Simulation summary

Task: estimate the DFT (PBE) result for ScSbO4 (space group P2_1/c, No. 14).
Answer: magnetic moment per atom 0.00 Bohr magnetons per atom

Task: estimate the r²SCAN+D3 result for LaSeI (space group R-3m, No. 166).
Answer: magnetic moment per atom 0.00 Bohr magnetons per atom

Task: estimate the r2SCAN meta-GGA result for YMo2Ga4 (space group I4/mmm).
Answer: magnetic moment per atom 0.00 Bohr magnetons per atom

Q: What does r2SCAN meta-GGA give for YbPb2F6 (space group P-62m, No. 189) (remark: the magnetic order is undecided)?
A: The magnetic moment per atom is 0.04 Bohr magnetons per atom.

Task: estimate the r2SCAN meta-GGA result for Yb2Ba3O5Te (space group P4/mmm, No. 123).
Answer: magnetic moment per atom 0.00 Bohr magnetons per atom

Q: What does r2SCAN meta-GGA give for PdMn2F6 (space group P-31m, No. 162)?
A: The magnetic moment per atom is 0.89 Bohr magnetons per atom.

Task: estimate the r2SCAN meta-GGA result for Y2CuO4 (space group Cmce).
Answer: magnetic moment per atom 0.00 Bohr magnetons per atom

Q: What does HSEsol give for Al2CdNa2Te5 (space group C2, No. 5)?
A: The magnetic moment per atom is 0.00 Bohr magnetons per atom.

Q: What does rev-vdW-DF2 give for In3BrCl2 (space group Cmcm, No. 63)?
A: The magnetic moment per atom is 0.00 Bohr magnetons per atom.

Q: What does r²SCAN+U give for MnCo2Li5O8 (space group C2/m, No. 12)?
A: The magnetic moment per atom is 0.00 Bohr magnetons per atom.

Q: What does r2SCAN meta-GGA give for Ir2USi2 (space group P4/nmm, No. 129)?
A: The magnetic moment per atom is 0.00 Bohr magnetons per atom.

Q: What does DFT (PBE) give for MoWSi4 (space group P6_222, No. 180)?
A: The magnetic moment per atom is 0.00 Bohr magnetons per atom.